4H-SiC, B-B pair (B_Si–B_Si), 4H polytype, charge 0, C1 symmetry, local vibrational mode: the 4th highest of 4, mostly of atoms other than the defect's B and B, in a phonon gap
functional: r2SCAN
mode KE fraction on one C at 1.64 Å from defect B (higher of 2 values): 0.35
mode KE fraction on one C at 1.64 Å from defect B (lower of 2 values): 0.27
proportion of the vibrational mode's kinetic energy carried by the defect B with the larger separation from its closest C: 0.07

zinc-blende SiGe (F-43m, No. 216), B-P pair (B_Ge–P_Ge), an ordered alloy, charge 0, Cs symmetry, local vibrational mode: the 4th highest of 10, mostly of atoms other than the defect's B and P
functional: r2SCAN
mode KE fraction on one Si at 2.36 Å from defect P (lower of 2 values): 0.05
fraction of the mode's kinetic energy on a Si atom 2.12 Å from the defect's B atom: 0.03
fraction of the mode's kinetic energy on a Si atom 2.39 Å from the defect's P atom: 0.02

zinc-blende InP (F-43m), Cd on In's site next to P on In's site, charge +1, Cs symmetry, local vibrational mode: the 6th highest of 9 found about its light atoms, mostly of atoms other than the defect's P, in a phonon gap
functional: r2SCAN
remark: further local modes may be missing
squared amplitude of the mode's normalized mass-weighted eigenvector on one P atom 2.23 Å from the defect's P: 0.53
max. E_kin(atom)/E_kin(mode) among the 3 P atoms at 2.27 Å from the defect P: 0.18
2nd largest fractional contribution to the kinetic energy of the mode among the 3 phosphorus atoms 2.27 Å from the defect's phosphorus atom: 0.10
fraction of the mode's kinetic energy on one P atom 2.27 Å from the defect P (3rd largest among 3 such atoms): 0.09

wurtzite GaN (P63mc), Cd on Ga's site next to interstitial Be, charge +1, C1 but nearly Cs symmetry, local vibrational mode: the 4th highest of 7, in a phonon gap
functional: r2SCAN
kinetic energy distribution (KED) fraction for the Be atom in the defect: 0.26
modal KE fraction (N neighbour, 1.68 Å from defect Be): 0.24
modal KE fraction (N neighbour, 1.67 Å from defect Be): 0.21
fraction of the mode's kinetic energy on a Ga atom 2.21 Å from the defect's Be atom: 0.05
modal KE fraction (N neighbour, 1.60 Å from defect Be): 0.04
fraction of the mode's kinetic energy on a nearby N atom: 0.03

ZrHfO4 (Pc, No. 7), Si-Sr pair (Si_Hf–Sr_Hf), polar orthorhombic phase, Hf and Zr in alternate (001) planes, charge -2, C1 symmetry, local vibrational mode: the highest of 3
functional: r2SCAN
KE(O)/KE(mode) for O at 1.66 Å from defect Si (higher ratio of 2 such atoms): 0.43
mode kinetic energy fraction on O at 1.66 Å from the defect Si atom (lower value of 2 such neighbors): 0.26
kinetic energy distribution (KED) fraction for the Si atom in the defect: 0.22

wurtzite ZnO (P63mc), Al on Zn's site, charge +1, C3v symmetry, local vibrational mode: the 4th highest of 5, 2-fold degenerate, in a phonon gap
functional: r2SCAN
modal KE fraction (nearby Zn, 2nd highest value of 4): 0.04
modal KE fraction (nearby Zn, 3rd highest value of 4): 0.03
fraction of the mode's kinetic energy on a nearby Zn atom (4th largest contribution among 4 such atoms): 0.03

ferroelectric orthorhombic HfO2, C-Si pair (C_O–Si_Hf), charge +4, at a 4-fold site of O, C1 symmetry, local vibrational mode: the 3rd highest of 5
functional: r2SCAN
modal KE fraction (O neighbour, 1.66 Å from defect Si): 0.47
kinetic energy distribution (KED) fraction for the Si atom in the defect: 0.35
modal KE fraction (O neighbour, 1.68 Å from defect Si): 0.10

2H-MoS2 (P63/mmc), C on S's site next to W on Mo's site, 2H polytype, at the measured lattice, charge 0, Cs symmetry, local vibrational mode: the 2nd highest of 3
functional: r2SCAN
kinetic energy distribution (KED) fraction for the C atom in the defect: 0.93
mode KE fraction on one Mo at 2.02 Å from defect C (higher of 2 values): 0.03
mode KE fraction on one Mo at 2.02 Å from defect C (lower of 2 values): 0.02
angle of the mode eigenvector to the crystallographic c axis at the defect's carbon atom: 86 degrees

AlN, Be-Si pair (Be_Al–Si_Al), charge 0, C1 symmetry, local vibrational mode: the highest of 2, mostly of atoms other than the defect's Si and Be, in a phonon gap
functional: r2SCAN
modal KE fraction (N neighbour, 1.78 Å from defect Si): 0.16
modal KE fraction (N neighbour, 1.80 Å from defect Si): 0.16
modal KE fraction (N neighbour, 1.79 Å from defect Si): 0.06
kinetic energy distribution (KED) fraction for the Be atom in the defect: 0.03

2H-WSe2 (P63/mmc, No. 194), Cl-O pair (Cl_Se–O_Se), 2H polytype, at the measured lattice, charge +1, C3v symmetry, local vibrational mode: the 3rd highest of 4
functional: r2SCAN
remark: may lie within the host's longitudinal optical band
kinetic energy distribution (KED) fraction for the Cl atom in the defect: 0.25
largest single-atom fractional contribution to the mode kinetic energy among the 3 W neighbors 2.06 Å away from the O of the defect: 0.04
kinetic energy fraction of the mode localized on the 2nd largest contributor of the 3 W neighbors at 2.06 Å from the defect O: 0.04
fraction of the mode's kinetic energy on a W atom 2.06 Å from the defect's O atom (3rd largest fraction among 3 such atoms): 0.04
angle of the mode eigenvector to the crystallographic c axis at the defect's chlorine atom: 0 degrees

bixbyite In2O3 (Ia-3, No. 206), Ga-Si pair (Ga_In–Si_In), charge +1, C1 symmetry, local vibrational mode: the 2nd highest of 4 found about its light atoms, mainly a stretch of O-Si
functional: r2SCAN
fractional contribution to the mode's kinetic energy from the largest contributor of 3 oxygen atoms 1.70 Å from the defect's silicon: 0.53
kinetic energy distribution (KED) fraction for the Si atom in the defect: 0.31
KE(O)/KE(mode) for O at 1.70 Å from defect Si (2nd highest ratio of 3 such atoms): 0.05
kinetic energy distribution (KED) fraction for the 3rd most contributing of 3 O atoms located 1.70 Å from the defect Si: 0.02
vibration angle of the defect's Si atom from a ⟨110⟩ direction: 22 degrees